First-principles data

## CeHf [R-3m]
PBEsol results
lattice parameter a: 3.171 angstrom
c: 16.14 angstrom
theoretical density: 11.29 g/cm^3
average distance from each atom to its closest neighbor: 3.171 angstrom